formula  system  functional  remark  work function of the bare surface [eV]
clean Ru(0001)  ordered monolayer of the alcohol C8H18O (R-OH → RO* + ½ H2, R = octyl), 5.29 molecules/nm², 1 per cell  optB88-vdW on rev-vdW-DF2 geometries  not checked against measurements; noisy by about 0.05 eV  5.32